DFT results

Calculations on PtNiS2 (space group R3m) with r²SCAN+rVV10 yield an electronic DOS in a window of about ±0.2 eV centered on the Fermi energy of 0.543 states/eV per atom and a mean Fermi velocity ⟨vF⟩ of 5.267 10⁵ m/s. Calculations on PbTiO3 (space group Amm2) with PBE0 yield a calculated VBM–CBM gap of 3.8 eV.